Simulation summary

r2SCAN+rVV10 run on a free-standing (100) film of 8 cation layers cut from tetragonal (P42/nmc) ZrO2, indexed on a 3.6 × 3.6 × 5.2 Å cell, with 5 H2O taken up on each face per 37 Å² cell (remark: this method missed its lab check; rough, as the bare film leaves this phase) finished: energy change from the bare film (per H2O taken up, negative if favorable) = -1.108 eV
PBEsol on r2SCAN+rVV10 geometries run on free-standing (100) slab of tetragonal (P42/nmc) HfO2 with 8 cation layers, indexed with a = 3.6 Å, b = 3.6 Å, c = 5.2 Å, coverage of 3 H2O per 37 Å² on each surface (remark: the same calculation in r2SCAN+rVV10 missed its lab check; it may have no barrier to the lower form; rough, as the bare film leaves this phase; only metastable) finished: energy change from the bare film (per H2O taken up, negative if favorable) = -1.187 eV
one-shot HSE06 on r2SCAN+rVV10 orbitals and geometries run on unsupported 6-cation-layer (001) slab cleaved from ferroelectric o-Hf0.5Zr0.5O2 (Pca21), polar axis: c, cation order: alternating Hf/Zr planes, HCl uptake per face: 1 per 26 Å² cell, face labels: by as-cut polarization (remark: not checked against measurements; the film left that phase as it relaxed, and what it became depends on the search; rough, as the bare film leaves this phase) finished: energy change from the bare film (per HCl taken up, negative if favorable) = -1.358 eV